DFT results

We ran r2SCAN meta-GGA on orthorhombic dimagnesium tricarbide (Mg2C3) [Pnnm] (-1% (001) biaxial strain) and found that its mean atomic volume is 12.3 Å3/atom.
When tetragonal Pd6FeMg [P4/mmm] (-2% (001) biaxial strain) is calculated with EAM (force field), the mean atomic volume is 14.9 Å3/atom.
We ran rVV10 on TaMnSe5 [P21/m] (no spin) and found that its mean atomic volume is 21.4 Å3/atom.
We ran HSE06 hybrid DFT on tetragonal AlGa4Ir [I4/mcm] and found that its mean atomic volume is 16.7 Å3/atom.